Calculated properties

| Formula | Symmetry | Case | Theory | Remark | Result |
|---|---|---|---|---|---|
| Fm3̄m Ga₀.₇₅Sc₀.₂₅N with oxygen on 6.25% of its anion sites and charge-compensating vacancies on 2.08% of its cation sites | - | zero external stress, random alloy modelled by one Ga₃₅Sc₁₂N₄₅O₃ SQS | r2SCAN+rVV10 | - | mean Bader charge on Ga atoms 1.72 e; mean Bader charge on Sc atoms 1.94 e; mean Bader charge on N atoms -1.76 e; mean Bader charge on O atoms -1.39 e |
| formation of [Ru(C₄H₁₃N₃)(H₂O)₃]³⁺ from [Ru(H₂O)₆]³⁺ and C₄H₁₃N₃ in aqueous solution with release of 3 H₂O | - | ligand, in any protonation state: diethylenetriamine | LC-ωPBE-D3(BJ)/SMD//B3LYP-D4 with no outer waters | the same calculation in ωB97M-V/SMD missed its lab check; the method's mean absolute error on like measurements is 8.8 log units | decadic logarithm of the complexation constant at 25 °C 46.9 |
| HfCp(NMe2)3 adsorbed on α-quartz SiO2(0001) with 9.7 geminal silanols per nm² | - | coverage 0.70 per nm², reacted: HfC11H25N3 (with H2 from the surface, on O) | rev-vdW-DF2//r2SCAN+rVV10 | the same calculation in r2SCAN+rVV10 missed its lab check; other products may be lower | adsorption energy with surface reaction, referenced to the gas-phase molecule (exothermic negative) -1.80 eV |
| HfCp(NMe2)3 adsorbed on fluorinated β-Ga2O3(010), with 2.9 terminal F and 8.7 bridging F per nm² | - | molecular adsorption, coverage 0.73 nm⁻² | rev-vdW-DF2//r2SCAN+rVV10 | not checked against measurements; the surface is metastable, as it has a lower form | E_ad (negative values indicate attraction to the surface) -2.75 eV |
| the Σ25 (710)[001] symmetric tilt grain boundary in β-Sn | - | - | DFT-r2SCAN | r2SCAN puts another bulk phase lower; a lower structure may exist; may depend on the cell's size; the boundary is a wide layer | minimum Sn-Sn distance 2.92 angstrom |
| reduced-density amorphous InGaZnO₄ (ρ = 5.24 g cm⁻³) | - | In atom (bonded to 5 O at 2.02 to 2.19 Å), melt-quench model no. 8, without defects | LAK on r2SCAN geometries | such values missed their lab check, which had only other elements; a learned potential made the glass | ¹¹⁵In quadrupolar coupling constant C_Q -229 MHz |
| surface reaction AlH₃I_ads → AlH₂I_ads + H_ads on single-crystal Cu(111) | - | - | rev-vdW-DF2 | this method puts whole depositions too far uphill; a bond is so stretched that an adsorbate may be little more than its pieces | ΔE_rxn (species adsorbed separately) -0.23 eV |
| first transition state in the aqueous cleavage of the Si-N bond of Si(NH2)2F-NHSiH3 (a cluster model of silicon nitride) by acid hydrolysis with H3O⁺ | - | 4 further explicit waters, etchant at 1 mol/L, associative path; at this point: Si-O forms | ωB97M-V/SMD//B3LYP-D4 | - | Si(central)–N(leaving) Wiberg index 0.82; intrinsic atomic orbital partial charge on the central silicon atom 1.89 e; leaving-nitrogen IAO charge -1.20 e; Wiberg index of the developing Si···O bond 0.09 |
| dissociation of adsorbed Ir(cyclo[CCH₂CH₂CHCHCH₂CH₂CH]) into Ir* and cyclo[CCH₂CH₂CHCHCH₂CH₂CH]* on Ir(111) | - | - | rev-vdW-DF2 | the barrier may be too low, as DFT didn't follow the whole path; a much lower path may exist; DFT didn't follow the whole path | d(Ir–C) at the transition state for the bond being cleaved 2.68 angstrom; rigid-slab imaginary frequency at the first-order saddle point, given as a positive number 52 1/cm; net Bader charge of the adsorbate at the transition state -0.16 e; zero-point vibrational energy correction to the forward reaction barrier -0.10 eV |
| the reaction H2* → 2 H* on Rh(111) precovered with 4.0 Cl per nm² | - | 1.01 nm² cell | RPBE//rev-vdW-DF2 | not checked against measurements | ΔE_rxn (species adsorbed separately) -0.31 eV |
| monoclinic HfO2 | P21/c | interstitial H next to interstitial N, net spin 1 μB at charge -1 and 0 μB at charge -2, in a metastable form at charge -2 | DD-r2SCAN | one charge is never the lowest (negative U); the same atoms are lower as another defect; such values missed their lab check | E_rel (q = -1, from the q = -2 geometry) 1.62 eV; Huang–Rhys factor S for relaxation in charge state -1 from the geometry of charge state -2 49; ħω_eff, charge state q = -1, along the -1/-2 configuration coordinate 29 meV; E_rel (q = -2, from the q = -1 geometry) 1.77 eV; Huang–Rhys factor S for relaxation in charge state -2 from the geometry of charge state -1 56; ħω_eff, charge state q = -2, along the -1/-2 configuration coordinate 29 meV |
| Mo(110) surface with a 1/2 ML (2×1) oxygen overlayer in threefold sites | - | C atom (in CH3In; bonded to 3 H and In) of reacted InMe3 (split into CH3In (on Mo) and 2 × CH3 (on Mo)), coverage = 0.89/nm2 | r2SCAN+rVV10 | other products may be lower | internuclear distance of the carbon-hydrogen bond 1.09 angstrom; internuclear distance of the carbon-indium bond 2.14 angstrom; vertical distance above the highest heavy atom of the adsorbate-free surface 3.3 angstrom |